DFT results

r2SCAN meta-GGA run on BaSr2CaZn [No. 123] finished: absorptive part of the interband relative permittivity at 0.5 eV = 56, absorptive part of the interband relative permittivity at 0.75 eV = 39, absorptive part of the interband relative permittivity at 1 eV = 30, absorptive part of the interband relative permittivity at 1.25 eV = 16, absorptive part of the interband relative permittivity at 1.5 eV = 11, absorptive part of the interband relative permittivity at 2 eV = 6.3